tetragonal hafnium silicate (HfSiO4) (I41/amd, no. 141), P–La defect pair (PSi–LaHf), charge -1, spin 1/2, about C1 symmetry, nucleus: La with 8 O at 2.31 to 2.49 Å, part of the defect, 3.84 Å from the atom with the most spin / PBEsol on HSE06 geometries (remark: this charge is never the stable one; the isotropic part lacks core polarization) / isotropic HFCC for lanthanum-139: 4.81 MHz / ¹³⁹La dipolar hyperfine term A_dip (A∥ = A_iso + 2A_dip): 0.57 MHz
hexagonal La2O3 (P-3m1), Cr on La's site, charge -1, spin 2, about C1 symmetry, nucleus: La with 7 O at 2.34 to 2.96 Å, 3.98 Å from the atom with the most spin / HSE06 (remark: hardly checked against measurements for such a metal; the isotropic part lacks core polarization) / isotropic HFCC for lanthanum-139: 2.45 MHz / ¹³⁹La dipolar hyperfine term A_dip (A∥ = A_iso + 2A_dip): 0.20 MHz